Computed values

formula & space group & lab value & theory & remark & formation energy per atom [eV/atom] \\
\hline
B4N2PAs & Pmm2, No. 25 & - & r2SCAN & - & -0.14 \\
Ba2In2O5 & P4/mmm, No. 123 & - & RPA@r2SCAN & - & -2.30 \\
KNaAg2Se2 & P-3m1, No. 164 & - & r2SCAN & - & -0.77 \\
Hf2InN & P63/mmc, No. 194 & - & rev-vdW-DF2 & - & -1.14 \\
Tl2PbI4 & C2/m, No. 12 & - & PBEsol & - & -0.76 \\
AuIn2 & P4/mmm, No. 123 & AuIn2 (Fm-3m): formation enthalpy = -0.26 eV/atom (298.15 K) & HSE06 & doubtful: it includes the strain energy of another functional's geometry & -0.15 \\
Ba3OSe2 & P-3m1, No. 164 & - & PBEsol & - & -2.11 \\
K4Au4Se2TeS & Imm2, No. 44 & - & r2SCAN & - & -0.83 \\